splitting of chemisorbed SiClOCH(CH3)2 into adsorbed SiOCH(CH3)2 and a chlorine adatom on Si-terminated C54-type TiSi2(111) by harmonic transition-state theory on optB88-vdW//rev-vdW-DF2 (remark: the same calculation in rev-vdW-DF2 missed its lab check on barriers) → log10 k_fwd (s⁻¹) at 200 °C 5.7, log10 k_fwd (s⁻¹) at 300 °C 6.9, log10 k_fwd (s⁻¹) at 400 °C 7.7, log10(k_rev/s⁻¹) at 300 °C, per site at unit coverages 10.3
the reaction RhCp(CO)2* → RhCp(CO)* + CO* on Rh(111) precovered with 12.7 H per nm², 1.57 nm² cell by harmonic transition-state theory on optB88-vdW//rev-vdW-DF2 (remark: the same calculation in rev-vdW-DF2 missed its lab check on clean surfaces' barriers; may be too fast, as any rise to the separated fragments isn't counted) → log10 k_fwd (s⁻¹) at 200 °C 11.7, log10 k_fwd (s⁻¹) at 300 °C 11.9, log10 k_fwd (s⁻¹) at 400 °C 12.1, log₁₀ of the reaction probability per gas-surface collision at 300 °C, without blocking by the layer 0.0